When orthorhombic Ba2CuO3 [Immm] is calculated with MVS (remark: doubtful: a missing or small moment may come from starting with too little spin, or none), the density of states within about 0.4 eV of the Fermi energy is 0.123 states/eV per atom.